At the r²SCAN+SOC level, Mo1 Ta1 V1 (space group P4/nmm, #129) shows a ΔHf of -0.09 eV atom⁻¹.
According to HSE06, the (101) surface of W3MoCr2 (space group P4/mmm) (5.8 Å film) has a vacuum work function of 4.27 eV.
According to r²SCAN+rVV10, As3 Cr1 Mo1 P1 (space group Cm, #8) has a mean atomic volume of 15.3 Å³ per atom.
According to r²SCAN+SOC, TaPd5Zn4 (space group P4/mmm) (remark: doubtful: it includes the strain energy of another functional's geometry) has a ΔHf of -0.53 eV atom⁻¹.
At the HSE12s level, antifluorite Mg2Ge (space group Fm-3m) shows a calculated width of the largest electronic gap close to EF of 0.444 eV and a calculated gap between the highest occupied and lowest unoccupied levels of 0.444 eV. Measurements on it find a band gap of 0.54 eV (antifluorite, 298 K, indirect).
According to DSH, a neutral O vacancy (4-fold site) in Ag2In2GeO6 (space group C2/m) (33-atom cell) has a calculated width of the largest electronic gap close to EF of 2.850 eV and a calculated gap between the highest occupied and lowest unoccupied levels of 2.850 eV.
According to HISS, phosphorus substituting for carbon (P_C) (site 4 of 6) in C8 Nb1 Ta4 V3 (space group Pmm2, #25) (1 in every 16 substituted) has a near-Fermi-level density of states (DOS, window half-width ≈ 0.4 eV) of 0.205 states/eV per atom.
At the r²SCAN level, Al4 As1 In8 P6 Sb5 (space group Cm, #8) shows a mean atomic volume of 27.8 Å³ per atom.
According to r²SCAN, copper substituting for nickel (CuNi) in I1 Li2 Ni1 O6 (space group R3, #146) (1 in every 4 substituted) has a near-Fermi-level density of states (DOS, window half-width ≈ 0.4 eV) of 0.191 states/eV per atom, a near-EF spin polarization of 55.53 %, a total spin moment ms of the cell of 5 μB and a largest atomic spin magnetic moment of 0.998 μB.
According to PBEsol+DMFT, the (110) surface of MoMn2Al (space group Fm-3m) (4.1 Å film) has a largest local d moment surviving at long times in the paramagnet of 3.214 μB and an instantaneous d-shell moment (maximum over sites) of 3.452 μB.
According to r²SCAN, a (11-20)-oriented surface of Cd5 S2 Se3 (space group R3m, #160) (d_slab = 8.5 Å) has an IP of 6.09 eV.
According to HISS, a (010)-oriented surface of La2 N4 W1 (space group Fddd, #70) (d_slab = 10.6 Å) has a calculated direct band gap of 2.594 eV.
According to r²SCAN, sulfur substituting for nitrogen (SN) (next to 6 Y) in Lu1 N2 Y1 (space group P-3m1, #164) (dopant: S, 16.7%) has a cell parameter a of 3.458 Å, a c of 17.34 Å, a mean dopant-site bond length (CN = 6) of 2.747 Å and a relative variation of the volume per atom of 6.630 %.
At the LDA level, a two-dimensional crystal of Cl3 I1 N1 V1 shows a conduction band minimum below the vacuum level of 5.42 eV.
According to PBEsol+SOC, a (11-20)-oriented surface of Al1 H6 Nd1 (space group R-3m, #166) (d_slab = 15.7 Å) (remark: doubtful) has a largest atomic spin magnetic moment of 2.825 μB.
At the r²SCAN level, arsenic substituting for sulfur (AsS) (site 1 of 2) in Cd1 S1 (space group Pmmn, #59) (1 in every 12 substituted) shows an energy of substitution of 2.38 eV.
According to HSEsol, Ru1 Te2 Zr6 (space group P31m, #157) has a near-Fermi-level density of states (DOS, window half-width ≈ 0.4 eV) of 0.540 states/eV per atom.
At the HSEsol+SOC level, a (100)-oriented surface of Pb1 Sn2 Te3 (space group Immm, #71) (d_slab = 6.7 Å) (remark: doubtful: it includes the strain energy of another functional's geometry) shows a γ_surf of 0.49 J/m2.
At the r²SCAN level, a neutral magnesium-site vacancy (VMg) in Ba2 Mg2 O1 Sb2 (space group P6₃/mmc, #194) (42-site supercell) (remark: doubtful: the moment doesn't fit the electron count, so bands are partly filled on this k-mesh) shows a total spin moment ms of the cell of 1.333 μB and a largest atomic spin magnetic moment of 0.147 μB.
At the r²SCAN level, HgPo (space group Fm-3m) shows a calculated band gap of 0.00 eV.
According to r²SCAN+D3(BJ)-ATM, a neutral F vacancy in Rb2OsF6 (space group Fm-3m) (36-atom cell, from the pure elements) (remark: doubtful: it includes the strain energy of another functional's geometry) has a formation enthalpy of 4.21 eV.
At the AM05 level, In4AlP3Sb2 (space group I-4m2) (remark: doubtful: it includes the strain energy of another functional's geometry) shows a ΔHf of -0.14 eV atom⁻¹.
At the HSE06 level, Ba2 La1 O6 Ta1 (space group C2/m, #12) shows a K0 of 133 GPa.
According to HSE06, the (10-10) surface of BaRh2In (space group P63/mmc) (4.0 Å film) has a vacuum work function of 2.57 eV.